r2SCAN gives YWO4 (space group Cmmm) (-3% biaxial strain in the (001) plane, other dimensions held) a mean distance to the nearest neighbour of 1.969 Å, a shortest distance from O to its first shell of neighbours of 1.860 Å and a longest distance from O to its first shell of neighbours of 2.340 Å.

HISS predicts that Li2RaPbSe4 (lithium radium lead selenide) (space group #121) has a calculated smallest direct gap of 2.124 eV, a hole mass (harmonic mean over directions) of 0.776 m_e, a shear modulus (Hill average) of 16.38 GPa, a Young's modulus (Hill average) of 42.22 GPa, an elastic constant C11 of 59.15 GPa and an elastic constant C12 of 28.44 GPa.

SevenNet-l3i5 (machine-learned potential) predicts that intermetallic Fe4Pd3Pt (space group #21) has a formation energy of -0.06 eV per atom.

PBEsol gives intermetallic PdNiAuIn (space group #2) a volume of 15.3 Å³ per atom.

SCAN0 predicts that NaInSnO4 (sodium indium tin oxide) (space group #82) (on the lattice of NaInGeO4) has a calculated band gap of 4.45 eV.

PET-OMat-S (machine-learned potential) gives HfSnO4 (space group I41/a) (remark: doubtful: the cell and its end members may not have kept one structure) an energy of mixing from HfO2 and SnO2 in the P42/nmc structure of -13.81 meV/atom.

PET-OMat-S (machine-learned potential) predicts that intermetallic Ti2InGa (space group #123) has a volume of 17.5 Å³ per atom.

HISS predicts that CaMnCr4Se8 (calcium manganese chromium selenide) (space group #216) has a largest spin moment on one atom of 4.611 μB.

PET-OMat-S (machine-learned potential) predicts that RbK3Na4S4 (rubidium potassium sodium sulfide) (space group #107) has a volume of 27.1 Å³ per atom.

OFR2 gives intermetallic IrRu3 (space group #47) a volume of 13.6 Å³ per atom.

PBEsol+DMFT predicts that intermetallic La2PdSn (space group #123) has a largest lasting moment of a d shell in the paramagnet of 0.023 μB, a largest instantaneous moment of a d shell of 0.721 μB and a mass enhancement of the quasiparticles of 1.006.

DD-r2SCANH gives MgZn3S2Se2 (space group #160) a calculated band gap of 3.25 eV.

SG4 predicts that MgZnBe2Se4 (magnesium zinc beryllium selenide) (space group #82) has a mean electron effective mass of 0.38 electron masses.

rVV10 predicts that SbNTe (space group #14) (+1% biaxial strain in the (001) plane) has a mean in-plane stress, positive in tension of 0.118 GPa.

PBEsol gives TaNi2Ge3 (tantalum nickel germanide) (space group #123) a volume of 14.0 Å³ per atom.

r2SCAN predicts that ZrNiSi (zirconium nickel silicide) (space group #74) has a density of states within about 0.2 eV of the Fermi level of 0.864 states/eV per atom, a Drude plasma energy (mean over directions) of 2.975 eV and a resistivity times mean free path, ρλ (mean over directions) of 15.94 10⁻¹⁶ Ω m².

HLE16 gives Cs2AlCl5 (cesium aluminum chloride) (space group #107) (remark: doubtful) a hole mass (harmonic mean over directions) of 5.100 m_e.

MACE-MPA-0 (machine-learned potential) predicts that magnesium aluminate spinel (+2% uniaxial strain along [110], other dimensions held) has an energy relative to the unstrained cell of 4.013 meV/atom and a uniaxial stress, positive in tension of 6.497 GPa.

SevenNet-0 (machine-learned potential) predicts that intermetallic VRh2 (space group #63) has a volume of 13.8 Å³ per atom.

HSE06 predicts that Mg4N2ClI (space group #166) has a calculated band gap of 1.36 eV.

HISS predicts that LuScV2O8 (space group I-4m2) has a lowest optical phonon at the zone centre (negative if imaginary) of 111.8 cm⁻¹.

HSE06 gives TiWSi2O8 (space group #44) a net magnetic moment of 0.00 μB per atom.

PET-MAD-S 1.6 (machine-learned potential) gives CaZn4Se4Te (space group #44) a lowest optical phonon at the zone centre (negative if imaginary) of 26.45 cm⁻¹.

PBEsol gives InAl2N3 (indium aluminum nitride) (space group #164) (+1% uniaxial strain along [1-100]) a volume of 9.8 Å³ per atom.